Calculated properties

r2SCAN+rVV10 run on non-crystalline silicon calcium oxynitride (Ca/(Si+Ca) = 0.34, N/(N+O) = 0.19) (remark: a learned potential made the glass; this method failed its lab check; its conductivities tend to be low) finished: Allen-Feldman thermal conductivity at 600 K = 1.04 W/(m K)
r2SCAN+rVV10 run on non-crystalline C3H2 (2.467 g/cm3) (remark: a learned potential made the glass; the glass is under strong stress; this method failed its lab check; its conductivities tend to be low) finished: Allen–Feldman (AF) thermal conductivity at T = 300 K = 1.58 W/(m K), Dth at 300 K = 0.804 mm²/s
DFT (r2SCAN) run on non-crystalline silicon strontium boron oxynitride (Sr/(Si+Sr+B) = 0.24, B/(Si+Sr+B) = 0.13, N/(N+O) = 0.55) (remark: a learned potential made the glass) finished: low-frequency dielectric constant = 8.880
r2SCAN+rVV10 run on amorphous As32Ge30Te38 (remark: a learned potential made the glass; this method failed its lab check; its conductivities tend to be low) finished: Allen–Feldman (AF) thermal conductivity at T = 300 K = 0.157 W/(m K), Dth at 300 K = 0.117 mm²/s